Computed values

[HSE06 on r2SCAN geometries] amorphous indium gallium zinc oxide with an atomic ratio of In:Ga:Zn = 3:2:1, O atom (bonded to 4 In; 3.57 Å from the defect) at an O vacancy holding one H (charge +1; as H on metal; the missing O was bonded to 2 In and 2 Ga; nearest metals Ga at 2.1 Å, In at 2.2 Å, In at 2.2 Å, Ga at 2.4 Å and In at 3.5 Å) (remark: such values missed their lab check; a learned potential made the glass): NQCC C_Q for ¹⁷O = 2.94 MHz
[HSE06] interstitial H near the interface of SiO2 on the polar faces of 4H-SiC (model 3), 5.0 Å into the 4H-SiC from interface 1, the Si face, (0001), of 4H-SiC against SiO2, bonded to 1 C + 1 Si at charge +1, bonded to 4 Si at charge -1 (remark: one site in one model; a metastable level; this method missed its lab check): +1/0 CTL referenced to the 4H-SiC VBM = 2.57 eV, +1/0 defect level measured down from the conduction-band bottom of 4H-SiC = 0.57 eV, ε(+1/0) − E_VBM, a-SiO2 = 5.02 eV, separation between the amorphous SiO2 conduction-band edge and the +1/0 trap level, EC − Et = 2.45 eV
[r2SCAN+rVV10] a free-standing (100) film of 6 cation layers cut from antipolar orthorhombic (Pbca) ZrO2, indexed on a 10.1 × 5.3 × 5.1 Å cell, in-plane lattice relaxed, with areas as cut, bare (remark: not checked against measurements): lower principal in-plane strain from the bulk's lattice (positive if tensile) = -0.52 %, higher principal in-plane strain from the bulk's lattice (positive if tensile) = 1.21 %, energy gained by relaxing the in-plane lattice = 4.7 meV per cation
[transition-state theory on HSE06-D3(BJ)//r2SCAN+rVV10] otherwise H-terminated 4H-SiC(000-1) with bilayer steps, reaction N2(g) → N2* (addition to dangling bonds; one N atom bonds to each site) at an atom of a step's edge and the lower terrace's nearest (bare Si and bare C), surface supercell of 2.62 nm² (remark: r2SCAN+rVV10 missed its lab check on barriers; a barrierless path may exist): log10 of the number of barrier crossings per second per free site from the gas at 1 Torr, 1100 °C = 4.7
[r2SCAN] W2C (P-31m), dissolved Ni, rich limits set by the pure elements or spontaneous vacancies, ignoring other compounds (remark: not checked against measurements): activation energy for interstitial diffusion at equilibrium under W-rich conditions, referenced to the most stable site = 4.00 eV, activation energy for interstitial diffusion at equilibrium under C-rich conditions, referenced to the most stable site = 4.04 eV
[HSE06 on r2SCAN geometries] extra Co atom in hydrogenated amorphous silicon carbide (SiC:H) with 42% H, charge state 0, averaged over the lowest-energy site in each cell (remark: not checked against measurements; the glass is a bond-switching model; the glass settled further in some cells): E_sol vs. isolated Co atom = -1.79 eV
[B2GP-PLYP-D3(BJ)//ωB97X-D3(BJ)] gas-phase ion-pair formation e⁻ + Sn(iPr)(NMe2)2 → Sn(NMe2)2⁻ + iPr⁺ + e⁻ (remark: not checked against measurements): minimum energy thermochemically required for the reaction at 0 K = 7.52 eV
[r2SCAN+rVV10] NH2 on an amorphous SiO2 film surface with [OH] = 4.1 nm⁻², 0.69 intact molecules per nm² (remark: one small patch, and a learned potential made the glass; the surface is metastable, as it has a lower form): shortest O-H···N hydrogen bond length, from surface H to acceptor N = 1.67 angstrom, largest adsorption-induced change in N-H bond length = -0.004 angstrom
[r2SCAN+rVV10//rev-vdW-DF2] the reaction W(OH)* + H* → W* + H2O* on Si-terminated tetragonal WSi2(112) (remark: the same calculation in rev-vdW-DF2 missed its lab check; the saddle is only one stage's, and another may be higher; DFT didn't follow the whole path): activation energy relative to the separately adsorbed reactants = 2.63 eV
[PBEsol on HSE06 geometries] InGaZnO4 (P2/m), F on O's site next to N on O's site, Ga and Zn ordered in rows, charge +1, spin 1/2, on the O site with 2 Ga and 2 Zn at a mean 2.03 Å and the O site with 3 In and 1 Zn at a mean 2.12 Å, about Cs symmetry: integrated spin density summed over all F sites = 0.01 electrons, integrated spin density summed over all Ga sites = -0.01 electrons, integrated spin density summed over all In sites = 0.00 electrons, integrated spin density summed over all N sites = 0.76 electrons, integrated spin density summed over all O sites = 0.20 electrons, integrated spin density summed over all Zn sites = 0.04 electrons
[r2SCAN] beta-Si3N4, P–H defect pair (P_Si–H_i), N↑ − N↓ equivalent to 0 μB at q = +2 and 1 μB at q = +1, higher-lying local minimum at q = +1 (remark: one charge is never the lowest (negative U); the pair isn't bound at some charges; from an extrapolated curve; such barriers missed their lab check, and real ones can be far lower): classical barrier for electron capture at charge state +2 (configuration-coordinate diagram) = 0.08 eV, Marcus electron-capture barrier, q = +2 = 0.00 eV, ΔEb for h⁺ capture (Marcus), initial charge state +1 = 0.67 eV
[HSE06+rVV10 on r2SCAN+rVV10 geometries] one Na atom on free-standing monolayer h-BN with a 21.8° tilt boundary of pentagons and heptagons, with B-B bonds (remark: the same calculation in r2SCAN+rVV10 missed its lab check): depth of the deepest binding site below the free-atom energy (positive if bound) = 0.28 eV, transition-state energy for penetration relative to the free atom = 5.84 eV, energy at the most stable site relative to an adatom on the pristine sheet = -0.14 eV, energy at the through-sheet saddle point with respect to an adatom on the defect-free sheet = 5.97 eV
[r2SCAN-D4//ωB97X-D3(BJ)] the gas-phase reaction Al(CH3CH(CH3)O)(CH3)2 + SiH(OSiH3)3 → Al(Si(OSiH3)3)(CH3CH(CH3)O)(CH3) + CH4, second reactant: a molecular model of a hydride; surface modeled: silica (remark: not checked against measurements; another of the model's groups binds in the highest saddle, which may lie too low): enthalpy of the singlet transition state relative to the separated reactants at 298 K = 117.2 kJ mol⁻¹
[HSE06] GaAs, Ga vacancy, charge 0, spin 3/2, about C3v symmetry, nucleus: As with 3 Ga at 2.46 Å, with the most spin (remark: the isotropic part lacks core polarization; in a test radical the isotropic part was over 25% off the all-electron value): ⁷⁵As isotropic hfcc = 113 MHz, axial hyperfine interaction parameter b for ⁷⁵As (where A∥ = a + 2b) = 61.0 MHz
[RPBE on r2SCAN geometries] Au (Fm-3m), intrinsic stacking fault on (111): planar fault energy = 25.1 mJ/m²
[RPBE//rev-vdW-DF2] CHNC* → CH* + CN* over the Si-terminated (011) facet of IrSi (b < a < c): activation energy from the adsorbed reactant = 1.15 eV